Simulation summary

Crystal; Theory; Remark; Result
single Al adatom at a B-type step on Al(111) with Ni in every other edge site; r2SCAN+rVV10; "the adatom is metastable, as it's lower once it enters or rearranges the surface; the clean slab's structure differs between functionals; the added element's arrangement is assumed"; "nearest-neighbour distance to Ni at the foot of the step 2.40 Å; magnitude of the Hirshfeld-partitioned spin moment at the step foot 0.00 μ_B"
single adsorbed silver atom on (111)-oriented nickel strained 1.5% in biaxial tension; RPBE; -; "adatom–Ni bond length (shortest) at the lowest-barrier diffusion transition state 2.57 Å; adatom height at the transition state of the easiest hop, relative to the clean surface's outermost atom 2.17 Å; Bader charge in the transition state (TS) of the easiest hop 0.04 e; unsigned Hirshfeld spin moment of the adatom in the transition state for the easiest hop 0.00 μ_B"